First-principles data

1. Ta2NbC3 in P-6m2, -3% uniaxial strain along [0001]: optB88-vdW density of states within about 0.4 eV of the Fermi level 0.406 states/eV per atom